monoclinic Cu2Sb2S5 (C2/m, #12), ultrathin sheet, 2 monolayers
functional: r2SCAN+D3(BJ)-ATM+SOC
calculated band-gap energy: 0.00 eV